Computed values

Calculations on an N atom (bonded to 5 Ti at 2.05 to 2.16 Å and 1 La at 2.42 Å; bonded to the added La; 1.1 Å into the electrode from the electrode's outer plane that the polarization points towards) at La on Ti's site (0.3 Å outside the electrode's outer plane that the polarization points towards) in a stack of orthorhombic Hf0.5Zr0.5O2 between TiN(111) electrodes with 5.6 more O per nm² with LAK ΔSCF on r2SCAN geometries (remark: atoms' shifts narrowly missed their lab check; one small model of the interface; the oxide has a head-to-head domain wall) yield a N 1s core-level shift (CLS) referenced to the same atom in the defect-free cell of -0.57 eV.
With RPBE//r2SCAN+rVV10, we obtain for the etch step (*Si)3CH + O(g) → (*Si)3C• + OH(g) (O• taking H) on fully H-passivated 4H-SiC(000-1) surface, with one H bonded to every outermost C atom (A = 0.98 nm² per surface cell) (remark: not checked against measurements; on the hexagonally stacked one of this polytype's two terraces) an energy change of reaction, separated reactants to products after desorption of -0.37 eV.